Calculated properties

MgY3N (space group Pm-3m, no. 221), (001) plane strained biaxially by +3% | rMGGAC (remark: doubtful: the average over energy may be far from the value at the Fermi level itself, and can even change the other way) | density of states within about 0.2 eV of the Fermi level 0.499 states/eV per atom
MgHfPt4Zn2 (space group P4/mmm, no. 123) | GAM | energy of formation -0.68 eV/atom